Computed values

| Crystal | Symmetry | Case | lab value | Theory | Remark | Result |
|---|---|---|---|---|---|---|
| Sr3PBr3 | I4_132 | 300 K | - | r2SCAN+rVV10 | - | lattice contribution to the thermal conductivity 1.5 W/m·K; polycrystalline lattice thermal conductivity (100 nm grain size) 1.0 W/m·K; lattice component of thermal diffusivity 1.3 mm²/s; Γ_4ph as a percentage of Γ_total for heat-carrying phonons 10; percentage of κ_lat carried by phonon coherences 13 |
| BaSb2B2O7 | R32 | 300 K | - | DFT-r2SCAN | - | lattice contribution to the thermal conductivity 1.7 W/m·K; κL (isotopically pure) 1.7 W/m·K; polycrystalline lattice thermal conductivity (100 nm grain size) 1.5 W/m·K; lattice component of thermal diffusivity 0.85 mm²/s; heat-capacity-weighted anharmonic linewidth (% of frequency) 3.7 |
| BaCoN3 | C2/m | 300 K | - | DFT-r2SCAN | - | lattice thermal conductivity along the a axis 2.6 W/m·K; κph ∥ b 1.4 W/m·K |
| Lu2(CN2)3 (lutetium carbodiimide) | R-3c | 300 K | - | DFT-r2SCAN | - | lattice contribution to the thermal conductivity 5.9 W/m·K; κL (isotopically pure) 5.9 W/m·K; polycrystalline lattice thermal conductivity (100 nm grain size) 3.7 W/m·K; lattice component of thermal diffusivity 3.3 mm²/s; heat-capacity-weighted anharmonic linewidth (% of frequency) 1.7 |
| Ba4MnSb3O12 | Im-3m | at 600 K | - | r2SCAN+U | metallic, and in good metals electrons carry most of the heat; the lattice part leaves out scattering by electrons, so may be too high | lattice contribution to the thermal conductivity 2.0 W/m·K; polycrystalline lattice thermal conductivity (100 nm grain size) 1.8 W/m·K; lattice component of thermal diffusivity 0.72 mm²/s; heat-capacity-weighted anharmonic linewidth (% of frequency) 7.3; Γ_4ph as a percentage of Γ_total for heat-carrying phonons 15 |
| K2SrV4O12 | P4/nbm | 300 K | - | DFT-r2SCAN | - | lattice contribution to the thermal conductivity 1.4 W/m·K; κL (isotopically pure) 1.4 W/m·K; polycrystalline lattice thermal conductivity (100 nm grain size) 1.3 W/m·K; lattice component of thermal diffusivity 0.73 mm²/s; heat-capacity-weighted anharmonic linewidth (% of frequency) 3.8 |
| LiHSeO3 (lithium hydrogen selenite) | P2_12_12_1 | 300 K | - | DFT-r2SCAN | - | lattice contribution to the thermal conductivity 1.8 W/m·K; κL (isotopically pure) 1.8 W/m·K; polycrystalline lattice thermal conductivity (100 nm grain size) 1.5 W/m·K; lattice component of thermal diffusivity 0.81 mm²/s; heat-capacity-weighted anharmonic linewidth (% of frequency) 2.9 |
| Sr2V2O7 | C2/m | at 300 K | - | DFT-r2SCAN | - | lattice contribution to the thermal conductivity 2.9 W/m·K; κL (isotopically pure) 2.9 W/m·K; polycrystalline lattice thermal conductivity (100 nm grain size) 2.4 W/m·K; lattice component of thermal diffusivity 1.5 mm²/s; heat-capacity-weighted anharmonic linewidth (% of frequency) 3.7 |
| CoS2O6F2 (cobalt(II) fluorosulfate) | P-3 | 300 K | - | r2SCAN+U+rVV10 | - | lattice contribution to the thermal conductivity 2.5 W/m·K; κL (isotopically pure) 2.5 W/m·K; lattice component of thermal diffusivity 1.2 mm²/s; heat-capacity-weighted anharmonic linewidth (% of frequency) 2.4 |
| BaAu2(SO4)4 | C2/m | 300 K | - | DFT-r2SCAN | - | lattice thermal conductivity along the a axis 0.72 W/m·K; κph ∥ b 3.4 W/m·K; phonon thermal conductivity parallel to c 1.1 W/m·K |
| β-cadmium oxalate | - | 300 K | - | DFT-r2SCAN | - | phonon thermal conductivity parallel to c 3.9 W/m·K |
| Sr(N3)2 (strontium azide) | Fddd | 300 K | - | DFT-r2SCAN | - | lattice thermal conductivity along the a axis 2.7 W/m·K; κph ∥ b 3.0 W/m·K; phonon thermal conductivity parallel to c 1.9 W/m·K |
| skutterudite cobalt triantimonide | - | 600 K | - | DFT-r2SCAN | - | lattice contribution to the thermal conductivity 6.0 W/m·K; polycrystalline lattice thermal conductivity (100 nm grain size) 3.2 W/m·K; lattice component of thermal diffusivity 3.4 mm²/s |
| BaFeSi4O10 | P21212 | at 300 K | - | r2SCAN+U | - | lattice thermal conductivity along the a axis 1.9 W/m·K; κph ∥ b 2.1 W/m·K; phonon thermal conductivity parallel to c 0.79 W/m·K |
| CoSO4·H2O | C2/c | at 300 K | - | r2SCAN+U | - | lattice thermal conductivity along the a axis 5.0 W/m·K; κph ∥ b 4.2 W/m·K; phonon thermal conductivity parallel to c 4.1 W/m·K |
| BaSO4 | Pnma | at 300 K | thermal conductivity = 1.33 W/(m K) (barite, polycrystal, 298 K) | DFT-r2SCAN | - | lattice contribution to the thermal conductivity 1.1 W/m·K; κL (isotopically pure) 1.1 W/m·K; polycrystalline lattice thermal conductivity (100 nm grain size) 0.98 W/m·K; lattice component of thermal diffusivity 0.56 mm²/s; heat-capacity-weighted anharmonic linewidth (% of frequency) 4.0 |
| Y2(CN2)3 (yttrium carbodiimide) | R-3c | 300 K | - | DFT-r2SCAN | - | lattice thermal conductivity along the a axis 4.3 W/m·K; κph ∥ b 4.3 W/m·K; phonon thermal conductivity parallel to c 6.3 W/m·K |
| Tm(OH)2Cl | Pnma | 300 K | - | r2SCAN+rVV10 | - | lattice thermal conductivity along the a axis 2.1 W/m·K |
| SrB12H12 (strontium dodecahydro-closo-dodecaborate) | P31c | 300 K | - | DFT-r2SCAN | - | lattice thermal conductivity along the a axis 1.6 W/m·K; κph ∥ b 1.6 W/m·K; phonon thermal conductivity parallel to c 2.0 W/m·K |
| quadruple perovskite CaCu3Mn4O12 | - | 300 K | - | r2SCAN+U | - | lattice contribution to the thermal conductivity 17 W/m·K; polycrystalline lattice thermal conductivity (100 nm grain size) 9.3 W/m·K; lattice component of thermal diffusivity 5.1 mm²/s; percentage of κ_lat carried by phonon coherences 4 |
| Li2C2 (lithium carbide) | Immm | 300 K | - | DFT-r2SCAN | - | lattice contribution to the thermal conductivity 12 W/m·K; κL (isotopically pure) 12 W/m·K; polycrystalline lattice thermal conductivity (100 nm grain size) 9.7 W/m·K; lattice component of thermal diffusivity 4.4 mm²/s; heat-capacity-weighted anharmonic linewidth (% of frequency) 2.0 |
| SbB3O6 | C2 | 600 K | - | DFT-r2SCAN | - | lattice contribution to the thermal conductivity 3.6 W/m·K; κL (isotopically pure) 3.7 W/m·K; polycrystalline lattice thermal conductivity (100 nm grain size) 3.1 W/m·K; lattice component of thermal diffusivity 1.2 mm²/s; heat-capacity-weighted anharmonic linewidth (% of frequency) 3.5 |
| Ba2LaRuO6 | R-3 | at 300 K | - | DFT-r2SCAN | - | lattice thermal conductivity along the a axis 1.4 W/m·K; κph ∥ b 1.4 W/m·K; phonon thermal conductivity parallel to c 1.4 W/m·K |
| SrCaCr2O8 | I-4m2 | 300 K | - | DFT-r2SCAN | - | lattice thermal conductivity along the a axis 2.6 W/m·K; κph ∥ b 2.6 W/m·K; phonon thermal conductivity parallel to c 3.9 W/m·K |